Computed values

At the HSE06 hybrid DFT level, the F$_{\mathrm{i}}$-O$_{\mathrm{i}}$ complex in Si (charge 0, spin 1/2, about Cs symmetry, nucleus: F with 1 Si at 1.63 Å, part of the defect, 2.4 Å from the atom with the most spin) (remark: this charge is never the stable one; in a test radical the isotropic part was over 25% off the all-electron value) shows a ¹⁹F isotropic hyperfine interaction A$_{iso}$ of 260 MHz and an axial component b of the fluorine-19 hyperfine interaction (A∥ = a$_{iso}$ + 2b) of 30.7 MHz.
According to r2SCAN+rVV10, the reaction PhPO3H2 → C6H6O3P* + H* (by C-H scission; PhPO3H2 = phenylphosphonic acid) on clean (110) facet of W (simulation cell cross-section 1.13 nm²) (remark: this method missed its lab check on barriers) has an activation barrier from the adsorbed state of 0.97 eV and a transition-state energy referenced to the reactants at infinite separation of -3.48 eV.
According to transition-state theory on optB88-vdW//r2SCAN+rVV10, H2O adsorbed on a full inhibitor layer of bis(dimethylamino)dimethylsilane (bound by SiMe2(NMe2)2 + H* → SiC4H12N* + C2H7N; 1.7 per nm²) on amorphous HfO$_2$ with 6.7 OH per 100 Å² of surface (A = 1.19 nm², P = 10 Pa) (remark: r2SCAN+rVV10 missed its lab check on layers' densities and losses; one patch of a glass that a learned potential made) has a log10 θ$_{eq}$ of the intact molecule at 250 °C, neglecting reactions of -5.8.
At the r2SCAN meta-GGA level, an In atom (bonded to 5 O and 1 H; to 5 O without the defect; 2.10 Å from the defect) at an O vacancy holding one H (charge -1; as H on metal; the missing O was bonded to 4 In; nearest metals In at 2.0 Å, In at 2.1 Å, In at 2.2 Å, In at 2.8 Å and Ga at 3.3 Å) in amorphous In-Ga oxide (In:Ga = 1:2) (remark: such values missed their lab check, which had only other elements; a learned potential made the glass; metals trap two of the electrons, and in HSE06 such forms are almost never as stable as charge +1) shows a ¹¹⁵In C_Q of -112 MHz and an EFG asymmetry parameter η of 0.68.
According to r2SCAN meta-GGA, interstitial O in amorphous In-Ga-Zn oxide (In:Ga:Zn = 3:1:2) (at a site where it rests at charge 0 as a peroxide ion, with O bonded to Ga at 1.95 Å, Zn at 2.38 Å, and O bonded to Zn at 1.98 Å, In at 2.40 Å, In at 2.50 Å) (remark: a learned potential made the glass; not checked against measurements, and a related check on crystals missed; a single hole may be bound too weakly; one site in one model; includes a lasting rearrangement of the glass) has an E$_c$ − ε(0/-) of 0.34 eV, an E$_c$ − ε(-/2-) of 0.84 eV, an acceptor ionization energy (0/-) of 0.87 eV and an ε(-/2-) − E$_v$ of 0.38 eV.
At the harmonic transition-state theory on r2SCAN+rVV10//rev-vdW-DF2 level, CH$_2$C(O)O* → CHC(O)O* + H* on Ir(111) (remark: the same calculation in rev-vdW-DF2 missed its lab check on barriers) shows a log10 of the forward rate coefficient in s⁻¹ at 200 °C of 6.6, a log10 of the forward rate coefficient in s⁻¹ at 300 °C of 7.9, a log10 of the forward rate coefficient in s⁻¹ at 400 °C of 8.8 and a log10 of the backward rate constant in site⁻¹ s⁻¹ at 300 °C and unit coverages of 8.2.
At the r2SCAN meta-GGA level, O segregant at the Ta-terminated Mo(110)/WC-type TaN(0001) coincidence interface (minimum-energy site, areal solute density 1/1.05 nm⁻², commensurate 15:14 surface cells, θ = 0.4°, ε(TaN) = 1.4%, -0.7%) (remark: an idealized interface, with no sites tried inside the TaN) shows a distance between the oxygen solute and its closest tantalum neighbor of 2.02 Å, a distance between the oxygen solute and its closest molybdenum neighbor of 2.14 Å, a q$_{Bader}$ of the O solute of -1.36 e and a site volume of the O solute from Voronoi tessellation of 10.3 Å^3.
According to r2SCAN meta-GGA, halite-type AlN with scandium replacing 37.5% of the host cations (cell and ions relaxed to zero stress, single Al$_{30}$Sc$_{18}$N$_{48}$ SQS cell) (remark: the same calculation in HSE06 missed its lab check) has a theoretical bandgap energy (counting any defect levels) of 1.58 eV.
At the transition-state theory on ωB97M-V//PBE0-D3(BJ) level, the gas-phase reaction TiCp2Cl2 + SiH4 → TiCp2HCl + SiH3Cl (remark: not checked against measurements) shows a log10(k$_{obs}$/s⁻¹) under pseudo-first-order conditions, 100 Pa co-reactant, 200 °C of -10.4, a log10(k$_{obs}$/s⁻¹) under pseudo-first-order conditions, 100 Pa co-reactant, 300 °C of -8.1 and a log10(k$_{obs}$/s⁻¹) under pseudo-first-order conditions, 100 Pa co-reactant, 400 °C of -6.4.
According to r2SCAN+rVV10, SrTiO$_3$ crystallized in a perovskite lattice ((110)-oriented film under 0% biaxial strain, space group R3c) (remark: not checked against measurements; its symmetry isn't settled) has an O weight at the valence band maximum (VBM) of 0.98 and a Ti character of the CBM of 0.93.
At the BEEF-vdW on rescaled rev-vdW-DF2 geometries level, a layer of atomic O on the Rh(111) surface (5.3 O atoms/nm²) (remark: the same calculation in rev-vdW-DF2 missed its lab check on pure metals) shows a mean adsorption energy per O atom (O taken from gaseous H2O minus H2, negative if exothermic) of 0.50 eV.
According to transition-state theory on RPBE with r2SCAN+rVV10's prefactor, a single Ru adatom on Ru(0001) with a 3:1 Ru:Zr mixed surface layer (remark: not checked against measurements; the added element's arrangement is assumed) has a k$_{hop}$ per path along the easiest direction (T = 25 °C) of 1.2e-07 s⁻¹, a k$_{hop}$ per path along the easiest direction (T = 100 °C) of 0.00096 s⁻¹, a k$_{hop}$ per path along the easiest direction (T = 250 °C) of 28 s⁻¹ and a k$_{hop}$ per path along the easiest direction (T = 400 °C) of 8600 s⁻¹.
At the r2SCAN ΔSCF on r2SCAN+rVV10 geometries level, a Ga atom (bonded to 3 C, and to O of the surface) of intact adsorbed GaMe3 on α-quartz SiO2(0001) with 9.7 geminal silanols per nm² (coverage 0.70 per nm²) (remark: not checked against measurements) shows a Ga 2p3/2 binding energy shift relative to Ga bonded to 3 C in gas-phase trimethylgallium of -1.15 eV, an initial-state part of the Ga 2p3/2 shift (relative to Ga bonded to 3 C in gaseous GaMe3) of -0.33 eV and a final-state (screening) part of the Ga 2p3/2 shift (relative to Ga bonded to 3 C in gaseous GaMe3) of -0.82 eV.
At the r2SCAN meta-GGA level, MoSi2 (I4/mmm) (C11b structure, in compression along [100], other stresses relaxed) (remark: past the first instability in r2SCAN) shows a transverse strain ε_[010] under an applied compressive strain of 12% of 3.9 %, a transverse strain ε_[010] under an applied compressive strain of 14% of 5.1 %, a transverse strain ε_[010] under an applied compressive strain of 15.1% of 6.0 %, a transverse strain ε_[010] under an applied compressive strain of 16% of 6.9 %, a transverse strain ε_[010] under an applied compressive strain of 16.2% of 15.3 % and a transverse strain ε_[010] under an applied compressive strain of 16.5% of 16.8 %.
According to r2SCAN meta-GGA, Y/Nb co-doped orthorhombic Pbcn HfO$_2$ with 12.5% Y and 12.5% Nb on the cation sites (cell and ions relaxed to zero stress, single Hf$_{24}$Y$_4$Nb$_4$O$_{64}$ SQS cell) (remark: not checked against measurements) has a relative energy with respect to the ferroelectric Pca2_1 phase of 8.8 meV per formula unit.
At the PBE0-D3(BJ)/SMD//B3LYP-D4 with no outer waters and a literature proton hydration energy level, the acid dissociation [Hg(NH$_3$)(H$_2$O)$_5$]²⁺ ⇌ [Hg(NH$_3$)(OH)(H$_2$O)$_2$]⁺ + 2 H$_2$O + H⁺ in water (remark: the same calculation in ωB97M-V/SMD missed its lab check; the method's mean absolute error on like measurements is 4.1 log units) shows a negative base-10 logarithm of the acid dissociation constant at 25 °C of -3.9.
At the rev-vdW-DF2 level, CH3N(CH3)CHCH2 adsorbed on Ni/Si-terminated NiSi(010) (axes b < a < c) (remark: this method missed its lab check on binding energies) shows a Gibbs adsorption energy within the harmonic approximation at 200 °C and 10 Pa of -0.52 eV, a Gibbs adsorption energy within the harmonic approximation at 300 °C and 10 Pa of -0.21 eV and a Gibbs adsorption energy within the harmonic approximation at 400 °C and 10 Pa of 0.09 eV.
At the r2SCAN meta-GGA level, an O atom (of a hydroxyl; neighbours Zn at 2.01 Å (which has 4 O), Zn at 2.03 Å (4 O), In at 2.19 Å (6 O); H at 1.004 Å; 1.0 Å from the defect) at interstitial H (charge +1; as a hydroxyl; nearest metals Zn at 2.4 Å, Zn at 2.4 Å, In at 2.6 Å, Zn at 2.7 Å and In at 2.9 Å) in amorphous InGaZnO$_4$ quenched at 3 K/ps (remark: such values missed their lab check; a learned potential made the glass) shows a NQCC C_Q for ¹⁷O of -4.14 MHz and an EFG asymmetry parameter η of 0.57.
At the r2SCAN meta-GGA level, polar orthorhombic Hf$_{0.5}$Zr$_{0.5}$O$_2$ with Sn substituting for 6.25% of the cations (zero stress, single Hf$_{15}$Zr$_{15}$Sn$_2$O$_{64}$ SQS, lowest-energy unconstrained switching path found, 32 f.u. reversed) (remark: not checked against measurements) shows a ferroelectric switching energy barrier of 61.6 meV per formula unit.
According to HSE06 hybrid DFT, Hf$_{0.5}$Zr$_{0.5}$O$_2$:La,W (12.5 and 6.25 cat%, respectively) in the monoclinic P21/c phase (cell and ions relaxed to zero stress, single Hf$_{13}$Zr$_{13}$La$_4$W$_2$O$_{64}$ SQS cell) (remark: not checked against measurements; the monoclinic phase is strongly distorted) has an average high-frequency dielectric constant ε$_∞$ of 4.40.
According to ωB97M-V//ωB97X-D3(BJ), the gas-phase dissociative ionization e⁻ + MoO(Me-amd) → Mo(Me-amd)⁺ + O + 2 e⁻ (Me-amd: N,N'-dimethylacetamidinato) (remark: not checked against measurements) has a thermochemical reaction threshold ΔE(0 K) of 12.26 eV.
At the scalar-relativistic Hartree-Fock level, an isolated neutral B–C atom pair (lowest-lying state found, classical elastic scattering, repulsive part of the interaction, vs. relative kinetic energy) (remark: not checked against measurements) shows a cross section for momentum transfer at an energy of 100 eV of 1.08 Å², a cross section for momentum transfer at an energy of 300 eV of 0.455 Å², a cross section for momentum transfer at an energy of 1000 eV of 0.157 Å² and a cross section for momentum transfer at an energy of 3000 eV of 0.0471 Å².
At the r2SCAN meta-GGA level, Si on Y's site in cubic Y2O3 (Ia-3) (charge -1, C1 symmetry, local vibrational mode: the 2nd highest of 3, mainly a stretch of O-Si) (remark: its lab check passed, but had no case like this) shows a ²⁸Si→³⁰Si isotope shift of the harmonic frequency for the defect's Si atom of -9.4 cm⁻¹ and a Δω$_{harm}$ (¹⁶O → ¹⁸O at an O site 1.70 Å from the defect Si) of -21.0 cm⁻¹.
According to RPBE, the CsCl-type RhAl(110) / about 10 Å of melt-quenched TaN / CsCl-type RhAl(110) junction (min. energy over 3 small samples, stack read from bottom to top, orientation relationship: close-packed rows parallel) (remark: the same calculation in r2SCAN missed its lab check; a learned potential made the glass) has a rigid work of separation at the weakest rigid cut of 2.14 J m⁻², a work of separation with relaxation, at the weakest rigid cut of 1.37 J m⁻², a rigid work of separation (between the lower RhAl and the TaN) of 2.14 J/m² and a rigid work of separation (between the TaN and the upper RhAl) of 3.41 J/m².